Simulation summary

CAM-B3LYP gives a substitutional Nb impurity at the Sb site (6-fold site) in Sb4Te3 [R-3m, No. 166] (1/28 substitution) a largest on-site spin moment of 2.076 μB.
HSE gives the (1 1 0) surface of K2MnHgCl6 [P-1, No. 2] (3.6 Å thick film) (remark: not the ground state) a valence band maximum below the vacuum level of 6.1 eV.
GGA-PBEsol predicts that a substitutional Ni impurity at the Au site in YPtAuIn [F-43m, No. 216] (1/8 substitution) has a density of electronic states g(E) within roughly 0.4 eV on either side of the Fermi level of 0.475 states/eV per atom.
PBEsol+DMFT predicts that W4MoO12 [I4/mmm] has a maximum long-time d-shell magnetic moment in the paramagnetic phase of 1.416 μB and a largest instantaneous d-shell magnetic moment of 1.881 μB.